Calculated properties

Formula, System, Method, Remark, Result
CH3CH(CH3)OH* → CH3CH(CH3)O* + H* on EtCp-precovered Rh(111) (1.9 EtCp/nm²), lateral cell area: 1.57 nm², optB88-vdW//rev-vdW-DF2, the same calculation in rev-vdW-DF2 missed its lab check on clean surfaces' barriers, activation energy (Ea) relative to the adsorbed reactant state 0.67 eV
the reaction IrF* → Ir* + F* on Ir(111) precovered with 23.3 B per nm², 1.03 nm² cell, optB88-vdW//rev-vdW-DF2, the same calculation in rev-vdW-DF2 missed its lab check on clean surfaces' barriers; the surface itself rearranges; the search may have missed a lower arrangement of the layer, "activation energy (Ea) relative to the adsorbed reactant state 1.15 eV; reverse reaction barrier with respect to separately adsorbed products 2.26 eV; change in apparent activation energy relative to the clean surface, both measured from the gas phase -1.35 eV"
the reaction (CH3)3CNH2* → CH3C(CH2)(CH3)NH2* + H* on Mo(110) precovered with 10.7 O per nm², 1.12 nm² cell, rev-vdW-DF2, "this method missed its lab check on clean surfaces' barriers; the layer has a lower arrangement that the search missed; the layer rearranges into a higher form than its reference, and a lower one may exist", "activation energy (Ea) relative to the adsorbed reactant state 1.03 eV; change in apparent activation energy relative to the clean surface, both measured from the gas phase 0.29 eV"
reaction Mo(N(CH3)2)* → Mo* + N(CH3)2* on Mo/Si-terminated tetragonal MoSi2(110), -, rev-vdW-DF2, this method missed its lab check, activation energy (Ea) relative to the adsorbed reactant state 0.98 eV
reaction Ru(C6H6)(tmm)* → Ru(tmm)* + C6H6* on Ru(0001) precovered with 7.5 CO per nm², "1.59 nm² cell, tmm: trimethylenemethane", optB88-vdW//rev-vdW-DF2, the same calculation in rev-vdW-DF2 missed its lab check on clean surfaces' barriers; DFT didn't follow the whole path, activation energy (Ea) relative to the adsorbed reactant state 1.02 eV
reaction Mo(N(CH3)2)2N* → Mo(N(CH3)2)2* + N* on Mo/N-terminated β-Mo2N(001), -, r2SCAN+rVV10//rev-vdW-DF2, the same calculation in rev-vdW-DF2 missed its lab check, activation energy (Ea) relative to the adsorbed reactant state 1.51 eV
the reaction Al(N(CH3)2)F2* → Al(N(CH3)2)F* + F* on Al-terminated Ni2Al3(10-11), -, rev-vdW-DF2, this method missed its lab check, activation energy (Ea) relative to the adsorbed reactant state 0.56 eV; saddle-point energy with respect to the gaseous reactant -2.34 eV
reaction Zr(CH3CH(CH2)CH3)Cl3* → Zr(CH3C(CH2)CH3)Cl3* + H* on Al-terminated D023-ZrAl3(110), -, r2SCAN+rVV10//rev-vdW-DF2, "the same calculation in rev-vdW-DF2 missed its lab check; the barrier may be too low, as DFT didn't follow the whole path", activation energy (Ea) relative to the adsorbed reactant state 0.47 eV